compound; space group; case; lab value; method; remark; surface energy [J/m2]
ZnSiN2; No. 166; (11-20) slab, 7.1 Å film; -; SevenNet-0+D3(BJ) (machine-learned potential); -; 2.38
NbAs; No. 109; (110) slab, 8.5 Å film; -; SCAN; doubtful: it includes the strain energy of another functional's geometry; 1.97
Fe2Ni2AsP; R-3m; (11-20) surface, 5.6 Å film; -; PW91; doubtful: it includes the strain energy of another functional's geometry; 1.35
cubic Na3Bi; -; (110) slab, 10.7 Å film; -; PET-OMat-S (machine-learned potential); -; 0.29
KLiNb2Se4; No. 164; (11-20) slab, 5.3 Å film; -; DFT-PBEsol; -; 0.94
Fe3Co2Pt; No. 123; (110) slab, 5.9 Å film; -; DFT-r2SCAN; doubtful: it includes the strain energy of another functional's geometry; 2.44
alpha-quartz BeF2; -; (0001) slab, 10.4 Å film; -; DFT-PBE; doubtful: it includes the strain energy of another functional's geometry; 1.14
PdNiSi4; No. 166; (11-20) slab, 5.9 Å film; -; DFT-PBEsol; -; 1.27
MgZn3S3Se; No. 160; (11-20) slab, 9.9 Å film; -; PET-OMAD-S (machine-learned potential); -; 0.45
TaNb3C4; No. 166; (11-20) slab, 7.9 Å film; -; DFT-PBEsol; -; 3.51
YLuO3; No. 156; (11-20) slab, 3.6 Å film; -; MACE-MPA-0 (machine-learned potential); -; 1.26
IrO2; No. 136; (100) slab, 11.4 Å film; -; DFT (LDA); -; 2.75
FeNiB2; Pmc21; (010) surface, 3.9 Å film; -; DFT-PBE; doubtful: it includes the strain energy of another functional's geometry; 2.61
L12-ordered Au3Cu; -; (111) slab, 6.9 Å film; -; PET-OMat-S (machine-learned potential); -; 0.80
TiTaRu2; P4/mmm; (110) surface, 6.6 Å film; -; PET-MAD-S 1.6 (machine-learned potential); -; 2.55
La2PtAuAl6; Cm; (010) surface, 6.5 Å film; -; MACE-MPA-0 (machine-learned potential); -; 1.16
NbAlMo; No. 156; (11-20) slab, 4.5 Å film; -; revPBE; doubtful: it includes the strain energy of another functional's geometry; 2.15
SOD-MgO; -; (001) slab, 6.6 Å film; MgO (rock-salt, Fm-3m): surface energy = 1.2 J/m² ((001) face); DFT-r2SCAN; doubtful: it includes the strain energy of another functional's geometry; 2.41
TaNb3; No. 225; (110) slab, 6.9 Å film; -; MACE-MPA-0 (machine-learned potential); -; 2.07
Cu2O; Pn-3m; (111) surface, 7.5 Å film; -; DFT-PBE; -; 0.76
chalcopyrite ZnSiP2; -; (110) slab, 5.7 Å film; -; DFT-PBEsol; -; 0.98
ferroelectric LiTaO3; R3c; (11-20) surface, 7.6 Å film; -; DFT (LDA); -; 1.70
Ni3Sn2; No. 62; (100) slab, 14.1 Å film; -; DFT-PBEsol; -; 1.61
MgCd2O3; No. 156; (11-20) slab, 8.7 Å film; -; DFT-PBE; -; 0.74